Calculated properties

compound	space group	system	functional	remark	result
the reaction AlCpI2* → AlCpI* + I* on Al/Rh-terminated RhAl(110)	-	-	rev-vdW-DF2	this method missed its lab check	E_TS relative to the gas-phase reactant -3.04 eV
CH3CH* + O* → CH3C* + OH* step on the (100) surface of Ir	-	-	harmonic transition-state theory on rev-vdW-DF2	this method missed its lab check on barriers	log10 k_b (s⁻¹ per site, unit coverages) at 300 °C 2.7
amorphous In-Ga-O with In:Ga = 1:2	-	In atom (bonded to 5 O at 2.06 to 2.22 Å), pristine structure from quench run 5	r2SCAN with semicore states	such values missed their lab check, which had only other elements; a learned potential made the glass; the sign means little, as η is near 1	¹¹⁵In quadrupolar coupling constant C_Q -147 MHz
reaction Mo(NH3)Cp2* → Mo(NH2)Cp2* + H* on Mo/N-terminated β-Mo2N(001)	-	-	rev-vdW-DF2	-	N-H bond length in the transition state (breaking bond) 1.34 Å; rigid-slab imaginary frequency at the first-order saddle point, given as a positive number 1174 cm^-1; net Bader charge on the adsorbate in the activated complex -1.54 e; ZPE correction to the forward barrier -0.15 eV
LaF3 (0001)	-	ligand transfer F* + SiFCl3 → Cl* + SiF2Cl2, which hands Cl to a top La atom (originally bonded to 9 F), 1.33 nm² surface cell	r2SCAN+rVV10	not checked against measurements; other bonds change too	pre-reaction adsorption energy, negative for a bound state -0.78 eV; ΔE (separated reactants → separated products) -0.71 eV; energy of the adsorbed product state with respect to the separated reactants -1.19 eV; ΔE_des of the gaseous product 0.48 eV
a single Sn adatom on Mo(211)	-	-	r2SCAN+rVV10	this method missed its lab check on metal adatoms; the slab's magnetism may be an artefact	E_ads (vs. isolated atom, negative = bound) -5.304 eV
amorphous InGaZnO4	-	O atom (bonded to 1 In, 2 Ga and 1 Zn; 3.13 Å from the defect) at an O vacancy holding one H (charge -1; as H on metal; the missing O was bonded to 2 Ga and 1 Zn; nearest metals Ga at 1.5 Å, Ga at 1.5 Å, Zn at 2.0 Å, Zn at 3.8 Å and In at 3.8 Å)	r2SCAN	not checked against measurements; a learned potential made the glass; metals trap two of the electrons, and in HSE06 such forms are almost never as stable as charge +1; without the cell's charged background, about 0.2 eV higher per unit of positive charge; with the core hole its sign may differ	initial-state O 1s core-level shift (CLS) from the mean O binding energy in the defect-free film 0.16 eV; initial-state contribution to the O 1s binding energy shift, referenced to the same atom with no defect present -0.36 eV
GaAs	F-43m, #216	Cd_Ga at the Ga core of the 90° Shockley partial dislocation, Burgers vector 1/6⟨112⟩, line along ⟨110⟩, glide plane (111), core structure: glide set, with the double-period reconstruction, one defect per 16.0 Å of line	r2SCAN	this method missed its lab check in Si; includes the potential of a charged line, which depends on the cell	E_b to the dislocation (E_b > 0 attractive), E_F − E_VBM = 0.21 eV 0.87 eV; E_b to the dislocation (E_b > 0 attractive), E_F − E_VBM = 0.82 eV 0.23 eV
oxygen interstitial close to the amorphous Al2O3/amorphous SiO2 interface	-	defect bonded to 1 Al and 1 Si at q = +1 and to 1 Al and 1 Si at q = -2, located in amorphous SiO2 0.7 Å from interface 2	HISS	one site in one model; shallow levels aren't counted; the defect moves or rebonds away from this site; its depth differs with its charge	q(E_F = E_VBM), a-Al2O3 1 e; defect charge state with the Fermi level at the conduction band edge of amorphous Al2O3 -2 e
silyl-transfer reaction VOCl3 + SiHCl3 → VO(SiCl3)Cl2 + HCl in the gas phase	-	-	PBE0-D3(BJ)//ωB97X-D3(BJ)	not checked against measurements	enthalpy of the singlet transition state relative to the separated reactants at 298 K 152.6 kJ mol⁻¹
short-circuited TiN(111)/Al0.67Sc0.33N(0001)/TiN(111) capacitor with a wurtzite film and Ti-terminated electrodes	-	8 cation planes thick, ordered alloy with zigzag chains of the rarer cation, rock-salt TiN strained to fit the film, abrupt single-domain model, polarized from bottom to top, with one N vacancy in the outermost layer at the bottom interface, one per 55 Å², neutral cell	RPBE on r2SCAN+rVV10 geometries	not checked against measurements; the electrode is strained by up to 5.6%	uncorrected E_vac relative to N2 at 0 K 2.51 eV
pristine Ru(0001)	-	ordered monolayer of the carboxylic acid C12H25NO2 (R-COOH → RCOO* + ½ H2, R = 11-aminoundecyl)	r2SCAN+rVV10 on rev-vdW-DF2 geometries	not checked against measurements; a small difference, which magnifies errors	ΔE per added molecule (3.97 → 4.54 molecules/nm², ΔE < 0 favorable) -2.8 eV; ΔE per added molecule (4.54 → 5.29 molecules/nm², ΔE < 0 favorable) -1.8 eV
amorphous In-Ga-Zn oxide (In:Ga:Zn = 3:1:2)	-	O atom (of a hydroxyl; neighbours In at 2.14 Å (which has 6 O), In at 2.31 Å (6 O), In at 2.46 Å (6 O); H at 0.977 Å; 0.98 Å from the defect) at interstitial H (charge +1; as a hydroxyl; nearest metals In at 2.6 Å, In at 2.7 Å, In at 2.8 Å, Ga at 2.8 Å and In at 2.9 Å), 1 eV broadening, energy scale calibrated to ZnO's measured peak	r2SCAN with half a core hole	not checked against measurements; a learned potential made the glass	O K-edge absorption intensity at the top of peak 1 of 3 (as a cross section) 0.87 Mb; X-ray absorption cross-section σ at the 2nd of 3 O K-edge peaks 0.97 Mb; σ_peak (O K-edge XAS, peak 3 of 3) 1.27 Mb
4H-SiC	-	magnesium replacing silicon next to vanadium replacing silicon, 4H polytype, charge -1, on the Si site with 4 C at 1.88 to 1.89 Å and the Si site with 4 C at 1.89 to 1.90 Å, atom: V with 4 C at 1.82 to 1.96 Å, part of the defect	PBEsol ΔSCF on r2SCAN geometries	such values missed their lab check, which had only other elements; less sure, as charge may have moved towards the hole	2p binding-energy shift of V with respect to vanadium (V) on a Si site, q = +1 -1.07 eV
sapphire (Al2O3)	-	rhenium replacing aluminum (ReAl), ground-state structure at each charge state q	DD-r2SCAN	the supercell may bias an open shell's anisotropy; not checked against measurements	∂E^f/∂ε_biax, (001) plane, tensile ε > 0, q = -1, E_F = VBM -371 meV/%; dE_f/dε for uniaxial stress ∥ [100] (ε > 0 in tension, q = -1, E_F = E_VBM, min. over orientations) -134 meV/%; max ∂E_form/∂ε for [100] uniaxial stress, tension positive, maximum taken over orientations, charge state q = -1, ε_F = VBM -126 meV/%
additional C atom in a-Ta50Si20N30	-	average over structural realizations	r2SCAN on a learned potential's geometries	a learned potential made the glass	mean hop length along the easiest spanning path 1.5 Å
Ta adatom on free-standing 1L 1H-MoTe2 with one top-face Te atom exchanged for O	-	-	HSE06+rVV10 on r2SCAN+rVV10 geometries	not checked against measurements; the top is a crossing of two electronic states; the path crosses beside the opening	permeation barrier across the sheet, referenced to the lowest-energy site 5.38 eV
a 5-layer stack of WS2 in AbA BcB AbA BaB CbC stacking	-	sites lettered from the bottom, anions in capitals	rev-vdW-DF2	not checked against measurements; this method probably binds layers somewhat too strongly	binding energy per pair of adjacent layers 22.63 meV/Å^2
Ge(111), with one H on each top Ge atom	-	etch step (*Ge)GeH3 → *GeH + GeH2(g) (GeH2 leaving; once the site has reacted with 2 H2), 1.25 nm² cell	r2SCAN+rVV10	its k-points omit Γ, so the gap may be too wide; may include the relief of strain in an etched pit	E_HOMO − E_vac of the slab (after the step, any gaseous product desorbed) -4.71 eV; lowest unoccupied eigenvalue of the reacted slab, referenced to the vacuum level, with no gas-phase products present -3.15 eV
hydroxyl-covered wurtzite-type ZnO(0001) bearing 5.6 bridge-bonded OH groups per square nanometer	-	surface Zn atom (bonded to 3 O, and to Cl of the adsorbate; 1.5 Å below the adsorbate-free surface's top heavy atom) beside intact adsorbed SiH2Cl2, adsorption density 0.92 nm⁻²	r2SCAN on r2SCAN+rVV10 geometries	the slab has an unscreened polarization field; at best metastable, as a reacted form is lower; a bond of the surface opens	Q_Bader of Zn (ground state) 1.24 e; Bader atomic charge q(Zn) in the core-hole final state, hole charge counted 1.82 e
gaseous GeCl3(NHMe)	-	name: trichloro(methylamino)germane	binary-encounter-Bethe (BEB) theory on Hartree-Fock orbitals with an ωB97M-V threshold	this method missed its lab check	maximum total electron-impact ionization cross section 16.4 Å²
bare Rh(111)	-	band of the C-C stretch of CH bonded to two C and Ru (the lower in wavenumber of 2 such; one mode per cell) at the reacting site after the step RuCp2 → Ru(C5H5)* + C5H5*, 1.0 nm² cell	r2SCAN+rVV10	such values missed their lab check in r2SCAN+rVV10; the product may have lower forms	harmonic normal-mode frequency 1126 cm^-1; harmonic frequency with H replaced by D 1069 cm^-1
gaseous CoCp(CO)(OH2)	-	name: aqua(carbonyl)(cyclopentadienyl)cobalt	ωB97X-D3(BJ)	a ground state's spin is unsure	shortest Co–C bond length (central atom to ligand) 1.813 Å; longest Co(center)–C(ligand) distance 2.265 Å; central atom–ligand distance d(Co–O) 2.251 Å; C–Co–Cp bond angle 131 degrees; C–Co–O valence angle 102 degrees; Cp–Co–O bond angle 125 degrees
CdSe	P63mc	wurtzite structure, in shear on (0001) along [1-100], other stresses relaxed	r2SCAN	on a k-mesh that may miss the band edges	theoretical energy gap E_g at a shearing strain of 0% 1.09 eV; theoretical energy gap E_g at a shearing strain of 1.4% 1.08 eV; theoretical energy gap E_g at a shearing strain of 3.5% 1.04 eV; theoretical energy gap E_g at a shearing strain of 7% 0.98 eV; theoretical energy gap E_g at a shearing strain of 10.5% 0.91 eV; theoretical energy gap E_g at a shearing strain of 14% 0.85 eV